NaLi3H8N4 (C2) was studied in PBEsol, where its lowest optical phonon at the zone centre (negative if imaginary) equals -51.97 cm⁻¹.

Within PBE, CaF2-type nickel disilicide (-2% axial strain in the [111] direction) is found to have a lowest optical phonon at the zone centre (negative if imaginary) of 294.6 cm⁻¹.

LiBiO3 (R-3) was studied in r2SCAN, where its lowest optical phonon at the zone centre (negative if imaginary) equals 90.77 cm⁻¹.

Within PBEsol, K2NaCl3 (P-3m1) (-0.75% (0001) biaxial strain) is found to have a lowest optical phonon at the zone centre (negative if imaginary) of 77.08 cm⁻¹, a mean electronic relative permittivity of 2.465, a long-wavelength refractive index (mean over directions) of 1.570 and a birefringence (extraordinary less ordinary index) of 0.006.

CsCl-type iron monoaluminide (+2.4% (001) biaxial strain) was studied in LDA, where its lowest optical phonon at the zone centre (negative if imaginary) equals 344.2 cm⁻¹.

Na3AuO (Pm-3m) was studied in SevenNet-0 (machine-learned potential), where its lowest optical phonon at the zone centre (negative if imaginary) equals 87.08 cm⁻¹.

A nanosheet of tungsten disulfide (WS2) (in-plane uniaxial ε = +0.8%, ⊥ shortest lattice translation) was studied in PET-OMat-S (machine-learned potential), where its lowest optical phonon at the zone centre (negative if imaginary) equals 285.5 cm⁻¹.

Within PET-OMAD-S+D3(BJ) (machine-learned potential), Ga6PAs5 (P3m1) is found to have a lowest optical phonon at the zone centre (negative if imaginary) of 36.14 cm⁻¹.

TaRhCo2 (P4/mmm) was studied in PET-OMat-S (machine-learned potential), where its lowest optical phonon at the zone centre (negative if imaginary) equals 135.4 cm⁻¹.

Within GFN1-xTB (tight binding), a sheet of MoSSe is found to have a lowest optical phonon at the zone centre (negative if imaginary) of 102.0 cm⁻¹.

LaNi2Ge2 (I4/mmm) (+1% uniaxial strain along [001]) was studied in LDA, where its lowest optical phonon at the zone centre (negative if imaginary) equals 43.32 cm⁻¹.

La2PbZrO6 (R-3) was studied in r²SCAN+rVV10, where its lowest optical phonon at the zone centre (negative if imaginary) equals 70.66 cm⁻¹.

Within MACE-MPA-0 (machine-learned potential), SnSi3C2Ge2 (Cm) is found to have a lowest optical phonon at the zone centre (negative if imaginary) of 66.45 cm⁻¹.

Within BLYP, ordered Si0.5Ge0.5 (P-3m1) (+0.8% (11-20) biaxial strain) is found to have a lowest optical phonon at the zone centre (negative if imaginary) of 87.01 cm⁻¹.

Within PET-OMat-S (machine-learned potential), W4AlS8 (F-43m) is found to have a lowest optical phonon at the zone centre (negative if imaginary) of 98.40 cm⁻¹.

Within MACE-MPA-0 (machine-learned potential), Mn2CuAl (Pmmm) is found to have a lowest optical phonon at the zone centre (negative if imaginary) of 142.7 cm⁻¹.

Rb5PF2 (P4/mmm) was studied in PET-MAD-S 1.6+D3(BJ) (machine-learned potential), where its lowest optical phonon at the zone centre (negative if imaginary) equals 39.16 cm⁻¹.

PtInGa (F-43m) was studied in PET-OMAD-S (machine-learned potential), where its lowest optical phonon at the zone centre (negative if imaginary) equals 133.0 cm⁻¹.

Sr2FeOsO6 (P4/mmm) was studied in PET-OMat-S (machine-learned potential), where its lowest optical phonon at the zone centre (negative if imaginary) equals -85.88 cm⁻¹.

Within LDA, Sc4InN5 (R-3m) is found to have a lowest optical phonon at the zone centre (negative if imaginary) of 104.2 cm⁻¹.

Within PBEsol, aluminum antimonide (AlSb) (P4/mmm) is found to have a lowest optical phonon at the zone centre (negative if imaginary) of 112.4 cm⁻¹.

ScAlN2 (P4/mmm) (on the lattice of ScGaN2) was studied in MACE-MPA-0 (machine-learned potential), where its lowest optical phonon at the zone centre (negative if imaginary) equals -105.4 cm⁻¹.

Within PET-MAD-S 1.6 (machine-learned potential), ordered In0.5Ga0.5Sb (P3m1) is found to have a lowest optical phonon at the zone centre (negative if imaginary) of 40.79 cm⁻¹.

nickeline (nickel arsenide) was studied in PBEsol, where its lowest optical phonon at the zone centre (negative if imaginary) equals 123.1 cm⁻¹.